Simulation summary

* bare W(110) slab, recoil ejection of W from the surface, single trajectory, 11.18 eV recoil of the topmost W atom along the outward surface normal, 10 W–W bonds to the substrate, cell area 0.85 nm², T = 0 K: r2SCAN molecular dynamics upward displacement of the W atom at 15.94 fs 0.54 Å, upward displacement of the W atom at 33.28 fs 1.07 Å, upward displacement of the W atom at 49.12 fs 1.52 Å, upward displacement of the W atom at 70.85 fs 2.05 Å, upward displacement of the W atom at 96.8 fs 2.58 Å, upward displacement of the W atom at 123.11 fs 3.02 Å